According to DFT (r2SCAN), Mg6AuGa (space group I4/mmm) has a calculated Eg of 0.00 eV.
At the DFT-PBEsol level, NbSiP (space group P4/nmm) (+3% shear strain between [001] and [110]) shows a calculated Eg of 0.00 eV.
According to revM11, Cu2InLaO4 (space group P2/m) has a calculated Eg of 8.39 eV.
At the DD-r²SCANH level, AgGaP2Se4S2 (space group C2) shows a calculated Eg of 1.77 eV.
At the hybrid DFT (HSE06) level, ordered Ga0.8Al0.2P (space group I-4) (using the Ga4AlAs5 cell parameters) shows a calculated Eg of 2.05 eV.
According to M08-SO, ordered As2Se1.5Te1.5 (space group Cm) ((100)-plane biaxial strain: -3%) has a calculated Eg of 2.42 eV. In experiments on unstrained As2Se1.5Te1.5 (alloy, amorphous), the optical gap is 0.94 eV (optical absorption edge).
According to r²SCAN+rVV10, Se6Sn2Ti (space group C2/m) has a calculated Eg of 0.20 eV.
According to hybrid DFT (HSE06), Br6PbRbTl (space group P312) ((11-20)-plane biaxial strain: -0.75%) has a calculated Eg of 2.20 eV.
According to hybrid DFT (HSE06), Ba2IrO6Zn (space group Fm-3m) (under an applied pressure of 3 GPa) (remark: not the ground state) has a calculated Eg of 1.53 eV.
According to evGW@r²SCAN, BiC2O3 (space group C2/m) ((100)-plane biaxial strain: -1.6%) has a calculated Eg of 4.61 eV.
At the DD-PBE0 level, GeO (space group Pca21) shows a calculated Eg of 3.06 eV.
At the HSE03 level, CuMo6Pt (space group Pm-3) shows a calculated Eg of 0.00 eV.